DFT results

r²SCAN run on MgTa2Co3Sb3 (No. 9) finished: mean atomic volume = 17.4 Å³/atom
r²SCAN run on MoPt5 (No. 65) finished: mean atomic volume = 15.3 Å³/atom
r²SCAN run on Sc2MgRh4Al (No. 123) finished: mean atomic volume = 15.2 Å³/atom
r²SCAN run on Mo2CrIr5 (No. 38) finished: mean atomic volume = 14.2 Å³/atom
r²SCAN run on CaPdAs (P63/mmc) finished: mean atomic volume = 21.4 Å³/atom
r²SCAN run on CuNiPtS4 (No. 74) finished: mean atomic volume = 16.7 Å³/atom
r²SCAN run on Ag5Au2 (C2/c) finished: mean atomic volume = 17.4 Å³/atom
r²SCAN run on LaCu2GaAl (No. 129) finished: mean atomic volume = 18.6 Å³/atom